orthorhombic Hf2ZrN4 (Cmcm), (001)-oriented surface / r²SCAN (remark: may be polar) / surface energy: 1.89 J/m2
rhombohedral LaMo6Te8 (R-3), (11-23)-oriented surface / r²SCAN / surface energy: 0.43 J/m2
monoclinic Ga9Ge2SiBiAs5 (C2), (100)-oriented surface / r²SCAN / surface energy: 0.54 J/m2
cubic Mo2ReAl (Fm-3m), (211)-oriented surface / r²SCAN / surface energy: 2.57 J/m2
MoB4 (R-3m), (01-12) surface / r2SCAN+rVV10 / surface energy: 3.06 J/m2
monoclinic FeTi2N3 (P21/m), (001)-oriented surface / r²SCAN / surface energy: 1.23 J/m2
hexagonal Sc2PN (P63/mmc), (10-11)-oriented surface / r²SCAN / surface energy: 1.40 J/m2
monoclinic Pr2TiN3 (C2/c), (10-1)-oriented surface / r²SCAN / surface energy: 1.16 J/m2
Rb2Si4O9 (P63/m), (0001) surface / r²SCAN / surface energy: 1.22 J/m2
monoclinic CaFe3O(PO4)3 (P21/m), (001)-oriented surface / r2SCAN+U / surface energy: 0.83 J/m2
monoclinic GeNb2Te4 (P21/c), (001)-oriented surface / r2SCAN+rVV10 / surface energy: 0.17 J/m2
orthorhombic AcI3 (Cmcm), (010)-oriented surface / r2SCAN+rVV10 / surface energy: 0.12 J/m2